According to r²SCAN, a neutral missing Se atom (v$_{\mathrm{Se}}$) (next to 2 Ca and 4 La) in tetragonal Ca$_4$LaSe$_5$ [I4/mmm, no. 139] (supercell size: 30 atoms, reference: pure elements) has a formation enthalpy of 5.26 eV.
According to PET-MAD-S 1.6 (machine-learned potential), a neutral Zr-on-Ag antisite in ZrAgZn2 [P4/mmm] (32-atom cell, from the pure elements) has a formation enthalpy of 0.01 eV.
At the PET-MAD-S 1.6 (machine-learned potential) level, a neutral Al-on-Zr antisite in Zr2VAl3 [R-3m] (24-atom cell, from the pure elements) shows a formation enthalpy of 0.82 eV.
According to OFR2, a neutral Se-on-Pb antisite defect (Se$_{\mathrm{Pb}}$) (site 4 of 4) in monoclinic Pb$_7$S$_4$Se$_3$ [C2/m, no. 12] (supercell size: 42 atoms, reference: pure elements) (remark: doubtful: it includes the strain energy of another functional's geometry) has a formation enthalpy of 2.40 eV.
According to DFT-LDA, a neutral B interstitial in Ru2Co3Ni [Pm] (36-atom cell, from the pure elements) (remark: doubtful: it includes the strain energy of another functional's geometry) has a formation enthalpy of -0.13 eV.
According to GGA-PBEsol, a neutral missing Rh atom (v$_{\mathrm{Rh}}$) (site 1 of 2) in tetragonal GaHfRh$_6$ [P4/mmm, no. 123] (supercell size: 32 atoms, reference: pure elements) has a formation enthalpy of 2.11 eV.
At the N12 level, a neutral missing Nb atom (v$_{\mathrm{Nb}}$) (site 1 of 5) in triclinic AsNb$_8$P$_7$ [P1, no. 1] (supercell size: 32 atoms, reference: pure elements) (remark: doubtful: it includes the strain energy of another functional's geometry) shows a formation enthalpy of 5.33 eV.
At the mBEEF level, a neutral missing Si atom (v$_{\mathrm{Si}}$) (site 5 of 6) in triclinic Si$_3$Sn [P1, no. 1] (Si-rich environment, 32 atoms per supercell) (remark: doubtful: it includes the strain energy of another functional's geometry) shows a formation enthalpy of 2.80 eV.
According to GGA-PBEsol, a neutral missing As atom (v$_{\mathrm{As}}$) (site 1 of 5) in triclinic As$_5$Ga$_2$In$_4$Sb [P1, no. 1] (supercell size: 24 atoms, reference: pure elements) has a formation enthalpy of 2.23 eV.
According to r2SCAN+SOC, a neutral missing Zn atom (v$_{\mathrm{Zn}}$) in tetragonal HfMoZnZr [P4mm, no. 99] (supercell size: 32 atoms, reference: pure elements) (remark: doubtful: it includes the strain energy of another functional's geometry) has a formation enthalpy of 1.87 eV.
According to r²SCAN, a neutral In-on-Ge antisite defect (In$_{\mathrm{Ge}}$) in rhombohedral CdGeIn$_2$O$_6$ [R3, no. 146] (supercell size: 40 atoms, reference: pure elements) has a formation enthalpy of 2.35 eV.
At the GGA-PBEsol level, a neutral missing Sc atom (v$_{\mathrm{Sc}}$) (20-fold site) in monoclinic Fe$_7$Ga$_2$Sc$_3$ [C2/m, no. 12] (supercell size: 36 atoms, reference: pure elements) shows a formation enthalpy of 3.63 eV.
According to r2SCAN+D3(BJ)-ATM, a neutral Se self-interstitial (Se$_{\mathrm{i}}$) in orthorhombic Ga$_2$Se$_3$ [Imm2, no. 44] (Se-rich environment, 45 atoms per supercell) (remark: doubtful: it includes the strain energy of another functional's geometry) has a formation enthalpy of 1.49 eV.
According to PET-MAD-S 1.6 (machine-learned potential), a neutral Ru vacancy (site 3 of 4) in TaRu2RhAl2 [P4mm] (48-atom cell, from the pure elements) has a formation enthalpy of 1.66 eV.
At the r²SCAN level, a neutral Cu self-interstitial (Cu$_{\mathrm{i}}$) in tetragonal Au$_2$Cu$_4$Pt [I4/mmm, no. 139] (supercell size: 28 atoms, reference: pure elements) shows a formation enthalpy of -0.39 eV.
At the r²SCAN level, a neutral missing Sr atom (v$_{\mathrm{Sr}}$) (6-fold site) in rhombohedral HfO$_6$Sr$_4$ [R$\bar{3}$c, no. 167] (supercell size: 44 atoms, reference: pure elements) shows a formation enthalpy of 7.06 eV.
According to GGA-PBEsol, a neutral Ni-on-Ti antisite defect (Ni$_{\mathrm{Ti}}$) in orthorhombic Co$_2$NiSi$_2$Ti [Pmn2$_1$, no. 31] (supercell size: 24 atoms, reference: pure elements) has a formation enthalpy of 1.11 eV.
According to r2SCAN+SOC, a neutral missing Sc atom (v$_{\mathrm{Sc}}$) (15-fold site) in hexagonal Sc$_5$Sn$_3$ [P6$_3$/mcm, no. 193] (Sn-rich environment, 32 atoms per supercell) has a formation enthalpy of 1.70 eV.
At the OFR2 level, a neutral Au-on-Pt antisite defect (Au$_{\mathrm{Pt}}$) (next to 8 Pd and 4 Pt) in monoclinic AuPd$_4$Pt$_3$ [C2/m, no. 12] (supercell size: 32 atoms, reference: pure elements) (remark: doubtful: it includes the strain energy of another functional's geometry) shows a formation enthalpy of 0.04 eV.
At the SG4 level, a neutral Pd self-interstitial (Pd$_{\mathrm{i}}$) in hexagonal Pd$_2$SnY [P6$_3$/mmc, no. 194] (supercell size: 32 atoms, reference: pure elements) (remark: doubtful: it includes the strain energy of another functional's geometry) shows a formation enthalpy of -0.42 eV.
At the DFT-LDA level, a neutral missing Se atom (v$_{\mathrm{Se}}$) in tetragonal HgSe$_2$Zn [P$\bar{4}$m2, no. 115] (supercell size: 32 atoms, reference: pure elements) (remark: doubtful: it includes the strain energy of another functional's geometry) shows a formation enthalpy of 2.40 eV.
At the N12 level, a neutral missing Al atom (v$_{\mathrm{Al}}$) in monoclinic AlNi$_6$Te$_2$ [Cm, no. 8] (supercell size: 36 atoms, reference: pure elements) (remark: doubtful: it includes the strain energy of another functional's geometry) shows a formation enthalpy of 4.19 eV.
According to SCAN+rVV10, a neutral missing Cd atom (v$_{\mathrm{Cd}}$) (site 2 of 4) in monoclinic Cd$_4$SeTe$_4$Zn [Cm, no. 8] (supercell size: 30 atoms, reference: pure elements) (remark: doubtful: it includes the strain energy of another functional's geometry) has a formation enthalpy of 2.90 eV.
According to rVV10, a neutral missing Mo atom (v$_{\mathrm{Mo}}$) (site 2 of 2) in triclinic Cl$_3$MoN [P$\bar{1}$, no. 2] (supercell size: 40 atoms, reference: pure elements) has a formation enthalpy of 7.14 eV.
At the optB88-vdW level, a neutral H interstitial in HfZrAs2S2 [C2] (30-atom cell, from the pure elements) (remark: doubtful: it includes the strain energy of another functional's geometry) shows a formation enthalpy of 0.77 eV.
At the r2SCAN+SOC level, neutral interstitial H (H$_{\mathrm{i}}$) in rhombohedral PtS$_4$Se$_3$Y$_8$ [R$\bar{3}$m, no. 166] (supercell size: 32 atoms, reference: pure elements) (remark: doubtful: it includes the strain energy of another functional's geometry) shows a formation enthalpy of -0.24 eV.
According to PET-OMAD-S (machine-learned potential), a neutral Zr-on-Sn antisite defect (Zr$_{\mathrm{Sn}}$) in monoclinic HfS$_8$Sn$_2$Zr [C2/m, no. 12] (supercell size: 24 atoms, reference: pure elements) has a formation enthalpy of -3.56 eV.
At the GGA-PBEsol level, a neutral missing K atom (v$_{\mathrm{K}}$) (site 2 of 2) in trigonal K$_3$O$_9$PbTa$_2$ [P$\bar{3}$m1, no. 164] (supercell size: 30 atoms, reference: pure elements) shows a formation enthalpy of 4.78 eV.
According to SevenNet-l3i5 (machine-learned potential), neutral interstitial O (O$_{\mathrm{i}}$) in orthorhombic Sc$_4$Se$_3$Te [Pmmm, no. 47] (supercell size: 32 atoms, reference: pure elements) has a formation enthalpy of -4.10 eV.
According to BEEF-vdW, a neutral F self-interstitial (F$_{\mathrm{i}}$) in trigonal F$_2$K$_3$NaO$_6$P$_2$ [P$\bar{3}$m1, no. 164] (supercell size: 42 atoms, reference: pure elements) (remark: doubtful: it includes the strain energy of another functional's geometry) has a formation enthalpy of -0.20 eV.
At the GGA-PBEsol level, a neutral Au-on-In antisite defect (Au$_{\mathrm{In}}$) (11-fold site) in hexagonal Au$_4$BaIn$_6$ [P$\bar{6}$m2, no. 187] (supercell size: 33 atoms, reference: pure elements) (remark: doubtful) shows a formation enthalpy of 0.09 eV.
According to rSCAN, a neutral Pt vacancy in NbPtCu4 [F-43m] (24-atom cell, from the pure elements) (remark: doubtful: it includes the strain energy of another functional's geometry) has a formation enthalpy of 3.63 eV.